Simulation summary

Within PBEsol on HSE06 geometries, the point defect Mo$_{Ge}$ in diamond-cubic germanium (Fd-3m) (at the measured lattice, charge 0, spin 1, about Td symmetry, nucleus: Mo with 4 Ge at 2.48 to 2.49 Å, part of the defect and with the most spin) (remark: transition-metal guests' couplings missed their lab check; the orbital term is left out, and may be large) is found to have an isotropic ⁹⁵Mo hyperfine coupling a of 18.2 MHz and an axial ⁹⁵Mo hyperfine coupling b (A∥ = a + 2b) of 0.00 MHz.